First-principles data

Calculations on Ti3Ta2Ru4Co in P4mm with HSE06 hybrid DFT (remark: doubtful: it includes the strain energy of another functional's geometry) yield an enthalpy of formation of -0.59 eV atom⁻¹. With optB88-vdW, we obtain for Sn3Si5C6Ge2 in #160 (remark: doubtful: it includes the strain energy of another functional's geometry) an enthalpy of formation of 0.38 eV atom⁻¹. With GGA-PBEsol, we obtain for MoRu3Si2 in #123 an enthalpy of formation of -0.51 eV atom⁻¹. With r²SCAN+SOC, we obtain for Pt8In in #139 (remark: doubtful: it includes the strain energy of another functional's geometry) an enthalpy of formation of -0.17 eV atom⁻¹. With HSE06 hybrid DFT, we obtain for CaYAuAg in F-43m (remark: doubtful: it includes the strain energy of another functional's geometry) an enthalpy of formation of -0.54 eV atom⁻¹. Calculations on SrAuP in #47 with GGA-PBEsol yield an enthalpy of formation of -0.86 eV atom⁻¹. Calculations on Sc2RuZn4 in #129 with r2SCAN meta-GGA yield an enthalpy of formation of -0.45 eV atom⁻¹. With SCAN, we obtain for Ca3SbBr3 in #221 an enthalpy of formation of -1.98 eV atom⁻¹. Calculations on TiRu3P2 in Pmc21 with HSE06 hybrid DFT (remark: doubtful: it includes the strain energy of another functional's geometry) yield an enthalpy of formation of -0.98 eV atom⁻¹. With r2SCAN meta-GGA, we obtain for In2Al3P2As3 in C2 an enthalpy of formation of -0.56 eV atom⁻¹. Calculations on MgRh2Zn2 in #127 with r²SCAN+SOC yield an enthalpy of formation of -0.42 eV atom⁻¹. Calculations on Cs2IrCl4Br2 in #139 with DFT-LDA (remark: doubtful: it includes the strain energy of another functional's geometry) yield an enthalpy of formation of -1.63 eV atom⁻¹. With r2SCAN meta-GGA, we obtain for Rb2KTaNb2O9 in P3m1 an enthalpy of formation of -2.77 eV atom⁻¹. Calculations on Sr3Ga3Si2SbO14 in P321 with N12 (remark: doubtful: it includes the strain energy of another functional's geometry) yield an enthalpy of formation of -2.52 eV atom⁻¹. With GGA-PBEsol, we obtain for Sr2TeH2 in #139 an enthalpy of formation of -1.06 eV atom⁻¹. With SevenNet-0 (machine-learned potential), we obtain for La4Zn8InGa3 in #42 an enthalpy of formation of -0.43 eV atom⁻¹.